Computed values

We ran r²SCAN + transition-state theory on hydrogen interstitial (H_i) in a-In-Ga-Zn-O with In:Ga:Zn = 1:1:2 (162-atom sample no. 3) (remark: a learned potential made the glass; the activation energy is too high, to judge by measurements) and found that its log10(D [cm²/s]) (q = +1, T = 100 °C) is -14.5, its log10(D [cm²/s]) (q = +1, T = 200 °C) is -11.7, its log10(D [cm²/s]) (q = +1, T = 300 °C) is -9.9 and its log10(D [cm²/s]) (q = +1, T = 400 °C) is -8.6. We ran r²SCAN + transition-state theory on interstitial hydrogen in amorphous indium hafnium oxide (In:Hf = 5:1) (155-atom sample no. 4) (remark: a learned potential made the glass; the activation energy is too high, to judge by measurements on In-Ga-Zn oxides) and found that its log10 D (cm²/s) at 100 °C, EF at the CBM, with trapping in charge state -1 is -17.3, its log10 D (cm²/s) at 200 °C, EF at the CBM, with trapping in charge state -1 is -14.0, its log10 D (cm²/s) at 300 °C, EF at the CBM, with trapping in charge state -1 is -11.8 and its log10 D (cm²/s) at 400 °C, EF at the CBM, with trapping in charge state -1 is -10.2. We ran HSE06 + transition-state theory with r²SCAN prefactors on interstitial hydrogen in amorphous indium tungsten oxide (In:W = 14:1) (156-atom sample no. 6) (remark: a learned potential made the glass; the activation energy is too high, to judge by measurements on In-Ga-Zn oxides) and found that its log10(D [cm²/s]) (q = +1, T = 100 °C) is -20.9, its log10(D [cm²/s]) (q = +1, T = 200 °C) is -16.8, its log10(D [cm²/s]) (q = +1, T = 300 °C) is -14.1 and its log10(D [cm²/s]) (q = +1, T = 400 °C) is -12.3. We ran r²SCAN + transition-state theory on hydrogen interstitial (H_i) in a-In-Ga-Zn-O with In:Ga:Zn = 1:3:2 (168-atom sample no. 3) (remark: a learned potential made the glass; the activation energy is too high, to judge by measurements) and found that its log10(D [cm²/s]) (q = +1, T = 100 °C) is -22.9 and its log10(D [cm²/s]) (q = +1, T = 200 °C) is -18.5.